DFT results

LaMnAu2 (space group No. 123) by r2SCAN (remark: doubtful: it includes the strain energy of another functional's geometry) => E_form -0.5 eV atom⁻¹
rock-salt caesium chloride (space group No. 225) by PBE => E_form -2.0 eV atom⁻¹; vs measured: CsCl (Pm-3m): formation enthalpy = -442.8 kJ/mol (298 K)
WMo3Te8 (space group No. 44) by r²SCAN+rVV10 (remark: doubtful: it includes the strain energy of another functional's geometry) => E_form -0.2 eV atom⁻¹
TaSiC2 (space group No. 186) by PBE (remark: doubtful: it includes the strain energy of another functional's geometry) => E_form 0.1 eV atom⁻¹